Simulation summary

## CaLaIr2Zn [Imm2]
r2SCAN results
Fermi-level density of states: 0.40 per eV per atom

## Ta [#229]
r2SCAN results
Fermi-level density of states: 1.23 per eV per atom

## HfAl8 [#139]
r2SCAN results
Fermi-level density of states: 0.48 per eV per atom

## Cs2CaZn3F12 [#166]
r2SCAN results
Fermi-level density of states: 0.27 per eV per atom

## La5RuTe4 [#87]
r²SCAN+rVV10 results
Fermi-level density of states: 0.86 per eV per atom

## CaLa2Mg2 [#63]
r2SCAN results
Fermi-level density of states: 1.00 per eV per atom

## CaYPd4Al2 [#187]
r2SCAN results
Fermi-level density of states: 0.49 per eV per atom

## Y4PtZn [#216]
r2SCAN results
Fermi-level density of states: 0.80 per eV per atom

## Sc5RhPt4 [#123]
r2SCAN results
Fermi-level density of states: 0.49 per eV per atom

## LaAu3Si [I4mm]
r2SCAN results
Fermi-level density of states: 0.49 per eV per atom

## Ca2LaAg9 [#166]
r2SCAN results
Fermi-level density of states: 0.53 per eV per atom

## CdIrAsO6 [#163]
r2SCAN results
Fermi-level density of states: 0.17 per eV per atom

## NaCePd2In4 [#38]
r2SCAN results
Fermi-level density of states: 0.40 per eV per atom

## Sr3In5 [Cmcm]
r2SCAN results
Fermi-level density of states: 0.28 per eV per atom

## ErRhSi [Pnma]
r2SCAN results
Fermi-level density of states: 0.39 per eV per atom

## KHgMnBr6 [#163]
r²SCAN+U+rVV10 results
Fermi-level density of states: 0.65 per eV per atom

## Ti3Ni4Ga2 [#164]
r2SCAN results
Fermi-level density of states: 0.71 per eV per atom

## La6AuAs5 [C2/m]
r²SCAN+rVV10 results
Fermi-level density of states: 0.48 per eV per atom

## alpha-TmAlB4
r2SCAN results
Fermi-level density of states: 0.12 per eV per atom

## ThTe2Cl2 [C2/m]
r²SCAN+rVV10 results
Fermi-level density of states: 0.19 per eV per atom

## NaRu2(P2O7)2 [#2]
r2SCAN results
Fermi-level density of states: 0.15 per eV per atom

## Sc2HgTl [#225]
r2SCAN results
Fermi-level density of states: 0.53 per eV per atom

## RhPt2 [P-3m1]
r2SCAN results
Fermi-level density of states: 1.17 per eV per atom

## Cu6Zn5 [#71]
r2SCAN results
Fermi-level density of states: 0.24 per eV per atom